- free-standing (11-20) film of 8 cation layers cut from hexagonal (P-3m1) La2O3, bare slab, Miller indices for a 3.9 × 3.9 × 6.1 Å cell: r²SCAN+rVV10 (remark: the same calculation in HSE06 missed its lab check; the k-mesh can miss a band edge) bulk-referenced ionization potential (average of the two surfaces) 4.38 eV
- gas-phase dissociative electron attachment e⁻ + BMe2(NEtMe) → BMe2⁻ + NEtMe: r²SCAN-D4//ωB97X-D3(BJ) (remark: not checked against measurements) thermochemical onset at 0 K 5.00 eV
- gas-phase dissociative electron attachment e⁻ + SeCl(NEtMe) → SeCl + NEtMe⁻: ωB97M-V//ωB97X-D3(BJ) (remark: not checked against measurements) thermochemical onset at 0 K 1.70 eV
- reaction IrCp(CO)2(g) + 23/2 N2O(g) → Ir(s) + 5 CO2(g) + 2 CO(g) + H2(g) + 23/2 N2(g) + 3/2 H2O(g): rev-vdW-DF2 (remark: this method missed its lab check, putting depositions too far uphill) ΔEel for the reaction -25.99 eV, reaction free energy at 200 °C with each gas at 1 bar -32.62 eV, reaction free energy at 300 °C with each gas at 1 bar -33.84 eV, reaction free energy at 400 °C with each gas at 1 bar -35.09 eV
- antiperovskite Sc3InN in No. 221, at the r2SCAN equilibrium geometry: LAK + Boltzmann transport with a constant mean free path (remark: the same calculation in r2SCAN missed its lab check) apparent carrier concentration from the magnitude of the mean Hall coefficient at 295 K 1.54 ×10²² cm⁻³, Hall mobility per nm of mean free path at 295 K 2.08 cm2/V·s
- gaseous MoH(CO)⁺, quintet, cation of: carbonylhydridomolybdenum: ωB97X-D3(BJ) ω_harm (mode 1 of 6, numbered by increasing wavenumber) 257 cm-1, ω_harm (mode 2 of 6, numbered by increasing wavenumber) 295 cm-1, ω_harm (mode 3 of 6, numbered by increasing wavenumber) 324 cm-1, ω_harm (mode 4 of 6, numbered by increasing wavenumber) 479 cm-1, ω_harm (mode 5 of 6, numbered by increasing wavenumber) 1986 cm-1, ω_harm (mode 6 of 6, numbered by increasing wavenumber) 2296 cm-1
- otherwise clean Ge(001)-2×1 with an in-plane strain of +1.5%, reaction SiH2* → SiH* + H* (decomposition of an adsorbed fragment; the group's H moves to a surface Ge atom that is two bonds from its site) bridging the two atoms of one dimer (Ge and Ge), 2.64 nm² supercell: RPBE//r²SCAN+rVV10 (remark: not checked against measurements) reaction energy 0.32 eV
- CaPtSi in No. 198, at the r2SCAN equilibrium geometry: PBEsol + Boltzmann transport with a constant mean free path (remark: not checked against measurements) three-axis average of the transverse orbital MR at a field-mean free path product of 100 T nm 0.85 %, three-axis average of the transverse orbital MR at a field-mean free path product of 1000 T nm 39 %, longitudinal orbital magnetoresistance Δρ/ρ at Bℓ = 100 T nm, averaged over three axes 0.38 %, longitudinal orbital magnetoresistance Δρ/ρ at Bℓ = 1000 T nm, averaged over three axes 7.2 %
- (2×1) phase of H-covered Si(001), reaction GaCl3(g) + H* → GaCl2* + HCl(g) (exchange with a surface group; the two bonds swap partners) at a surface Ge atom next to Si, 2.36 nm² supercell: transition-state theory on HSE06-D3(BJ)//r²SCAN+rVV10 (remark: not checked against measurements) log10 of the gas-surface reaction rate in s⁻¹ per free site at a reactant gas pressure of 1 Torr and 400 °C 0.1, log10 of the gas-surface reaction rate in s⁻¹ per free site at a reactant gas pressure of 1 Torr and 600 °C 0.7, log10 of the gas-surface reaction rate in s⁻¹ per free site at a reactant gas pressure of 1 Torr and 800 °C 1.1, log10 of the gas-surface reaction rate in s⁻¹ per free site at a reactant gas pressure of 1 Torr and 1000 °C 1.4, base-10 logarithm of the rate constant (s⁻¹) at 400 °C, with the adsorbed state as the initial state 5.3, base-10 logarithm of the rate constant (s⁻¹) at 600 °C, with the adsorbed state as the initial state 7.1
- Co(CH3C(O)CHC(CH2)O)(acac)2 adsorbed on Al/Co-terminated CoAl(110), acac: acetylacetonate: rev-vdW-DF2 (remark: close to its periodic image, so may depend on the cell's size) maximum C–C bond distance in the adsorbate 1.52 Å, longest C-O bond length in the adsorbate 1.43 Å, longest Co-O bond length in the adsorbate 2.09 Å
- SiO2 (amorphous, dried, strained exposed Si, 1.4 free OH/nm²), reaction [C2H6N]* + MoO2Cl2 → Cl* + [C2H6N]MoO2Cl at a full inhibitor layer of (dimethylamino)trimethylsilane (bound by SiMe3(NMe2) → SiC3H9* + C2H6N*; 0.7 per nm²), surface cell area 1.45 nm²: r²SCAN+rVV10 (remark: one patch of a glass that a learned potential made; the slab has a lower form) interatomic distance between the reacting molybdenum and nitrogen atoms at the transition state 2.01 Å, interatomic distance between the reacting chlorine and silicon atoms at the transition state 2.15 Å, interatomic distance between the reacting molybdenum and chlorine atoms at the transition state 2.77 Å, interatomic distance between the reacting nitrogen and silicon atoms at the transition state 2.66 Å
- α-Ti in P63/mmc, Sn migration by the vacancy mechanism, path: the lowest for long-range travel within one plane, on Ti's site, paired with a vacancy of Ti: RPBE (remark: a rival form or path lies close; the same calculation in PBEsol missed its lab check) ΔP_min, lowest principal value of the transition-state elastic dipole tensor less the orientational average of the ground-state one (P > 0 for expansion) -5.7 eV, middle principal value of the elastic dipole difference between the transition state and the orientational average of the ground state, positive for expansion -1.1 eV, maximum eigenvalue of the elastic dipole difference P_saddle − ⟨Pgs⟩, with ⟨ ⟩ the average over orientations (positive = expansive) 4.1 eV
- gaseous ZnCl(NH2), name: amidochlorozinc: ωB97M-V//ωB97X-D3(BJ) energy of the optimised cation relative to the vertically ionised molecule -0.39 eV
- reaction 2 RuH2(PF3)4(g) + Si3H8(g) → Ru2Si3(s) + 8 PF3(g) + 6 H2(g): ωB97M-V with measured sublimation enthalpies and rev-vdW-DF2's formation energy of the solid (remark: this method missed its lab check) ΔrH(298 K) 0.03 eV
- amorphous Si3N4 with 4.3 NH2 and 4.3 NH per nm², reaction N-H* + SiMe3(NMe2) → N-SiMe3* + HNMe2 (SiMe3(NMe2) = (dimethylamino)trimethylsilane), 1.16 nm² cell, gas at 10 Pa: transition-state theory on ωB97M-V//r²SCAN+rVV10 (remark: r2SCAN+rVV10 missed its lab check on sticking probabilities; its edge-sharing tetrahedra may be unusually reactive; one patch of a glass that a learned potential made; the slab has a lower form) Arrhenius activation energy of the reaction from the adsorbed state at 250 °C 1.41 eV, log10 of the forward rate constant from the adsorbed state (s⁻¹) at 250 °C -2.2, log10(k_−1/s⁻¹) for the reverse step at 250 °C -4.3, log10 of the reaction probability per impingement at T = 250 °C -13.5
- V_O in TiN(001)/a-ZrO2/TiN(001) with 5.2 additional O/nm², distance to the outermost electrode plane 6.0 Å, interface 1, in am-ZrO2, coordination 3 Zr, sheet density 8.6×10¹³ cm⁻²: HSE06 (remark: one site in one model; the defect moves or rebonds away from this site; includes another atom's leaving its site) defect charge state with EF aligned to the electrode Fermi level 2 e, number of electrons transferred from the defect to the electrode (Bader) 0.83, minimum Zr–Zr separation across the vacancy 3.36 Å
- alpha-MoSi2 in No. 139, Pt atom occupying a Mo lattice site (PtMo): PBEsol (remark: not checked against measurements) ΔE^f (hydrostatic, ΔV/V0 = -1.5%) 50 meV, ΔE^f (hydrostatic, ΔV/V0 = +1.5%) -51 meV, change in defect formation energy at -2% biaxial strain in the (001) plane 164 meV, change in defect formation energy at +2% biaxial strain in the (001) plane -232 meV, strain-induced shift in formation energy, uniaxial stress along [100], ε = -1% 25 meV, strain-induced shift in formation energy, uniaxial stress along [100], ε = +1% -49 meV
- Ru(0001)-(2×2) with 0.25 ML of O in hcp sites, C atom (bonded to 3 H and Al; one of 2 alike) of intact adsorbed AlMe2Cl, surface concentration Γ = 0.99 nm⁻²: RPBE ΔSCF on r²SCAN+rVV10 geometries (remark: not checked against measurements) ΔEB(C 1s) relative to C bound to 3 H and Al in gaseous Me2AlCl, after adding the work function Φ of the adsorbate-free surface -1.94 eV
- amorphous indium gallium zinc oxide with an atomic ratio of In:Ga:Zn = 5:1:3, In atom (bonded to 6 O; to 5 O without the defect; 2.63 Å from the defect) at interstitial H (charge -1; as a hydroxyl; nearest metals Zn at 2.4 Å, In at 2.6 Å, In at 2.7 Å, In at 2.7 Å and In at 2.8 Å): r2SCAN (remark: not checked against measurements; a learned potential made the glass; it may ionize in a larger cell; metals trap two of the electrons, and in HSE06 such forms are almost never as stable as charge +1; without the cell's charged background, about 0.2 eV higher per unit of positive charge; with the core hole its sign may differ) initial-state In 1s core-level binding energy shift relative to the In average in the defect-free film -0.24 eV, In 1s binding energy shift in the initial-state approximation, relative to the same atom without the defect -0.39 eV
- non-crystalline Ga-Zn oxide of metal composition Ga:Zn = 2:1, Ga atom (bonded to 5 O; to 4 O without the defect; 2.21 Å from the defect) at an O vacancy holding one H (charge -1; as H on metal; the missing O was bonded to 2 Ga and 1 Zn; nearest metals Ga at 1.4 Å, Zn at 1.5 Å, Ga at 2.1 Å, Zn at 3.1 Å and Ga at 3.3 Å): r2SCAN (remark: not checked against measurements; a learned potential made the glass; metals trap two of the electrons, and in HSE06 such forms are almost never as stable as charge +1; without the cell's charged background, about 0.2 eV higher per unit of positive charge; with the core hole its sign may differ) initial-state Ga 1s core-level binding energy shift relative to the Ga average in the defect-free film -0.28 eV, Ga 1s binding energy shift in the initial-state approximation, relative to the same atom without the defect -0.11 eV
- near-surface outward diffusion of atomic O in the Al-terminated Al3Ti(110) slab, O coverage 1.4 nm⁻², lowest-energy subsurface site (depth ≤ 2.15 Å) → lowest-energy adsorption site: r²SCAN+rVV10 + harmonic transition-state theory on rescaled rev-vdW-DF2 geometries and vibrations (remark: not checked against measurements) base-10 logarithm of the rate constant in s⁻¹ at 200 °C 9.1, base-10 logarithm of the rate constant in s⁻¹ at 300 °C 9.7, base-10 logarithm of the rate constant in s⁻¹ at 400 °C 10.2
- Cu2O in No. 224, C atom occupying an O lattice site (CO): HSE06 (remark: spin-orbit coupling matters here, and is left out) (0/-) defect level above the top of the valence band 0.87 eV, (0/-) defect level below the bottom of the conduction band 1.16 eV, (-/2-) defect level above the top of the valence band 1.71 eV, (-/2-) defect level below the bottom of the conduction band 0.32 eV
- wurtzite-type GaN with gadolinium substituted on 4.17% of the cation sites, no applied stress, one quasirandom Ga46Gd2N48 supercell, single-domain homogeneous reversal by way of the h-BN-type structure: PBEsol (remark: not checked against measurements) polarization switching barrier 434.6 meV per formula unit, energy of the switched state relative to the initial state, with the dopant sites unchanged 0.0 meV per formula unit
- the gas-phase ion-pair formation e⁻ + WOI2 → WI2⁺ + O⁻ + e⁻: r²SCAN-D4//ωB97X-D3(BJ) (remark: not checked against measurements) thermochemical onset at 0 K 13.88 eV
- O_i point defect near the interface of a-HfO2 on a-In3GaZn2O8, 5.8 Å into the amorphous In3GaZn2O8 from interface 2, bonded to 1 O at charge +2, bonded to 1 Ga + 2 In + 1 Zn at charge -2: HISS (remark: one site in one model; a metastable level in HSE06; the defect moves or rebonds away from this site; not converged with the cell's size; the same calculation in HSE06 missed its lab check) Et − Ev (+1/0), a-In3GaZn2O8 1.14 eV, Et − Ev (-1/-2), a-In3GaZn2O8 1.73 eV
- the second intermediate in the aqueous cleavage of the Si-O bond of Si(OSiH3)2(OH)-OSiH3 (a cluster model of SiO2) by water, 3 further explicit waters, in pure water, associative path; at this point: adduct: ωB97M-V/SMD//B3LYP-D4 bond order (Wiberg) of the Si–O linkage to the departing fragment 0.48, IAO charge on the central Si atom 1.85 e, IAO atomic charge on the departing O atom -0.98 e
- the aqueous equilibrium [Ru(H2O)6]³⁺ + C2H4O7P2⁴⁻ ⇌ [Ru(C2H5O7P2)(OH)(H2O)3]⁻ + 2 H2O, ligand, in any protonation state: 1-hydroxyethane-1,1-diphosphonate: r²SCAN-D4/SMD//B3LYP-D4 with no outer waters (remark: the same calculation in ωB97M-V/SMD missed its lab check; the method's mean absolute error on like measurements is 8.8 log units) log10 of the stability constant at 25 °C 56.4
- gaseous PCl2(OtBu): PBE0-D3(BJ) R(P-Cl), central atom-ligand 2.091 Å, R(P-O), central atom-ligand 1.574 Å, intrinsic atomic orbital charge on the central P 0.93 e, QTAIM charge on the central P 1.87 e
- the gas-phase reaction Cr(dmamp)3 → Cr(dmamp)2 + dmamp, dmamp: 1-dimethylamino-2-methyl-2-propoxo: a collision-limit estimate on r²SCAN-D4//PBE0-D3(BJ) (remark: not checked against measurements) log10(k∞,max/s⁻¹) at 200 °C -7.4, log10(k∞,max/s⁻¹) at 300 °C -2.2, log10(k∞,max/s⁻¹) at 400 °C 1.5
- gas-phase dissociative electron attachment e⁻ + BEt3 → BEt2⁻ + C2H5: r²SCAN-D4//ωB97X-D3(BJ) (remark: not checked against measurements) thermochemical onset at 0 K 3.81 eV
- 180° polarization domain wall on the (100) plane of orthorhombic ZrO2 (space group No. 29, Pca2_1), biaxially strained by +2% across the polar direction, tetragonal pattern kept, polar layers in register: HSE06 on r²SCAN+rVV10 geometries (remark: not checked against measurements) calculated bandgap (of a single domain, on the supercell's k-mesh) 5.53 eV, calculated bandgap (with the walls, on the supercell's k-mesh) 5.53 eV, valence band maximum relative to that of a single domain -0.01 eV, conduction band edge energy referenced to the single-domain conduction band edge -0.01 eV
- IrF3⁺ + Cl + 2e⁻ channel in electron ionization of gaseous IrF3Cl: PBE0-D3(BJ)//ωB97X-D3(BJ) (remark: not checked against measurements; includes a large, rough spin-orbit shift; a ground state's spin is unsure) thermochemical onset at 0 K 13.75 eV